{"compound": "(110)-oriented cubic perovskite strontium titanate surface", "method": "r²SCAN", "γ_surf [J/m²]": 1.22}
{"compound": "MgBe13Te14", "space_group": "P3", "system": "(12-30) surface", "method": "r²SCAN", "γ_surf [J/m²]": 0.37}
{"compound": "(010)-oriented ordered Ga0.75Al0.25N surface", "space_group": "Pmn2_1", "method": "r²SCAN", "γ_surf [J/m²]": 1.89}
{"compound": "(110)-oriented CuSc6N4 surface", "space_group": "I4/mmm", "method": "r²SCAN", "γ_surf [J/m²]": 1.23}
{"compound": "(010)-oriented Y3Se4 surface", "space_group": "Cmmm", "method": "r²SCAN", "γ_surf [J/m²]": 0.55}
{"compound": "(312)-oriented ZnBe2Se3 surface", "space_group": "Imm2", "method": "r²SCAN", "γ_surf [J/m²]": 0.49}
{"compound": "(0001)-oriented scandium(III) selenide surface", "space_group": "R-3c", "method": "r²SCAN", "γ_surf [J/m²]": 0.13}
{"compound": "(120)-oriented ZnBe4Te5 surface", "space_group": "I-4", "method": "r2SCAN+rVV10", "γ_surf [J/m²]": 0.55}